Computed values

Compound & Space group & Functional & Result \\
\hline
orthorhombic Na$_{7}$NbP$_{4}$ & Pmn2$_{1}$ & r2SCAN & Nb 4d orbital occupancy per atom 4.1; P 3p orbital occupancy per atom 4.4; centre of gravity of the occupied P 3p states with respect to the top of the valence band -1.45 eV \\
monoclinic KMo$_{2}$P$_{3}$O$_{14}$ & P2$_{1}$ & r2SCAN & O 2p orbital occupancy per atom 4.9; centre of gravity of the occupied O 2p states with respect to the top of the valence band -2.75 eV \\
WCr3B2 & Fmm2 & r2SCAN & W 5d orbital occupancy per atom 4.9; DOS-weighted average of E − E$_{F}$ over occupied W 5d states -3.47 eV; Cr 3d orbital occupancy per atom 5.1; DOS-weighted average of E − E$_{F}$ over occupied Cr 3d states -2.40 eV; B 2p orbital occupancy per atom 2.6; DOS-weighted average of E − E$_{F}$ over occupied B 2p states -4.45 eV \\
tetragonal Rb$_{2}$BaSnTe$_{4}$ & I$\bar{4}$2m & r2SCAN+rVV10 & Rb 4p orbital occupancy per atom 6.0; centre of gravity of the occupied Rb 4p states with respect to the top of the valence band -10.72 eV; Ba 5p orbital occupancy per atom 6.0; centre of gravity of the occupied Ba 5p states with respect to the top of the valence band -13.05 eV; Sn 5s orbital occupancy per atom 1.4; centre of gravity of the occupied Sn 5s states with respect to the top of the valence band -7.25 eV \\